First-principles data

With DFT (PBEsol), we obtain for Zr3AlC in Pm-3m (lattice fixed to that of Ti3AlC) (remark: without LO-TO splitting) a top optical phonon of 830 cm-1.